rev-vdW-DF2//r2SCAN+rVV10 run on clean Ru(0001), reaction C6H18NSi2* → CH2* + C5H16NSi2* at a full inhibitor layer of hexamethyldisilazane (bound by SiMe3(NHSiMe3) → Si2C6H18N* + ½ H2; 1.9 per nm²), 1.57 nm² supercell (remark: r2SCAN+rVV10 missed its lab check on layers' densities and losses; the products may lie far above their lowest places) finished: reaction energy with products adsorbed = -0.28 eV
optB88-vdW//r2SCAN+rVV10 run on TiN(111) fully covered by NH groups sitting where the next N atoms would be, reaction N-H* + MoOCl4 → N-MoCl4(OH)*, 0.93 nm² supercell (remark: not checked against measurements) finished: ΔE, separated reactants → adsorbed products = -1.12 eV
r2SCAN+rVV10 run on clean Cu(111), RuO4 adsorbed on a full inhibitor layer of butyltrihydroxysilane (bound by Si(nBu)(OH)3 → SiC4H11O3* + ½ H2; 5.4 per nm²), less one molecule per cell,, 1.48 nm² supercell (remark: not checked against measurements; includes a rearrangement of the surface; it binds more strongly between the inhibitors; the reference layer relaxed to a lower form) finished: E_ads of the molecule (negative = bound) = -0.80 eV
optB88-vdW//r2SCAN+rVV10 run on bare amorphous HfO2, reaction [C4H9S]* + Hf(NMe2)4 → NMe2* + [C4H9S]Hf(NMe2)3 (Hf(NMe2)4 = tetrakis(dimethylamido)hafnium) at a full inhibitor layer of butanethiol (bound by BuSH → C4H9S* + H*; 0.8 per nm²), 1.19 nm² cell (remark: not checked against measurements; in the adsorbed product the ligand only bridges to the surface; one patch of a glass that a learned potential made) finished: ΔE, separated reactants → adsorbed products = -1.17 eV
HSE06-D3(BJ)//r2SCAN+rVV10 run on OH-terminated amorphous SiO₂ (4.1 OH nm⁻²), reaction [C8H18O3P]* + Mo(CO)6 → [C8H18O3P]Mo(CO)5* + CO at a full inhibitor layer of octylphosphonic acid (bound by OctPO3H2 + OH* → PC8H18O3* + H2O; 4.1 per nm²), less one molecule per cell,, 1.45 nm² supercell (remark: not checked against measurements; an unconfirmed saddle; one patch of a glass that a learned potential made; the reference layer relaxed to a lower form; the slab has a lower form) finished: E_TS relative to the separated reactants = 1.56 eV, reaction barrier from the adsorbed state = 2.07 eV
transition-state theory on rev-vdW-DF2//r2SCAN+rVV10 run on clean W(110), reaction C5H15N2Si* → CH3* + C4H12N2Si* at a full inhibitor layer of tris(dimethylamino)(methyl)silane (bound by SiMe(NMe2)3 → SiC5H15N2* + C2H6N*; 1.3 per nm²), 1.48 nm² supercell (remark: r2SCAN+rVV10 missed its lab check on layers' densities and losses; a higher saddle may lie on the way; with estimated vibrations) finished: E_a(forward, 250 °C) in the Arrhenius rate law = 1.10 eV, log10 of the first-order rate constant of the forward reaction in s⁻¹ at 250 °C = 2.3, log10 of the gross forward rate per site in s⁻¹ at 250 °C, not corrected for the reverse reaction = 2.3
rev-vdW-DF2//r2SCAN+rVV10 run on NH₂/NH-terminated amorphous Si₃N₄ (4.3 NH₂/nm², 4.3 NH/nm²), reaction N-H* + SiCl4 → N-SiCl3* + HCl, 1.16 nm² supercell (remark: r2SCAN+rVV10 missed its lab check on barriers; a lower path may exist; an adduct forms first, over the path's highest saddle; its edge-sharing tetrahedra may be unusually reactive; one patch of a glass that a learned potential made; the slab has a lower form) finished: transition-state energy (relative to the separated reactants, after an earlier step) = -0.33 eV, transition-state energy of an earlier step on adsorption (relative to the separated reactants) = -0.19 eV
r2SCAN+rVV10 run on OH/H-terminated Si₀.₅Ge₀.₅(100) (Si-OH and Ge-H on every dimer, alternating from side to side along the row), reaction O-H* + MoCl5 → O-MoCl4* + HCl, 1.22 nm² supercell (remark: one random arrangement of the alloy) finished: length of the Mo-O bond created by the reaction, measured in the product = 1.79 angstrom
transition-state theory on HSE06-D3(BJ)//r2SCAN+rVV10 run on amorphous Al2O3 with 7.2 OH per nm², carrying the product of O-H* + MoCp2H2 → O-MoH2(C5H5)* + CpH, H2 adsorbed, 1.11 nm² cell, gas at 10 Pa (remark: not checked against measurements; one patch of a glass that a learned potential made; the slab has a lower form) finished: log10 of the equilibrium fractional coverage by the intact molecule at 250 °C, ignoring reactions = -7.3
transition-state theory on optB88-vdW//r2SCAN+rVV10 run on amorphous MoO3 with 4.1 OH per nm² (a model of molybdenum's native oxide), carrying the product of O-H* + Ru(EtCp)2 → O-Ru(EtCp)* + EtCpH, reaction Ru(EtCp)* + H2 → RuH(EtCp)* + H* (with that H on an atom that held the fragment), 1.46 nm² cell, gas at 10 Pa (remark: not checked against measurements; from a constrained structure, not a true saddle; one patch of a glass that a learned potential made; the reference surface relaxed to a lower form; with estimated vibrations) finished: Arrhenius E_a of the reaction from the adsorbed state at 250 °C = 0.87 eV, log10 of the forward rate constant from the adsorbed state (s⁻¹) at 250 °C = 2.6, log10(k_−1/s⁻¹) for the reverse step at 250 °C = 7.6, log10 of the gross forward rate per site in s⁻¹ at 250 °C, not corrected for the reverse reaction = -4.4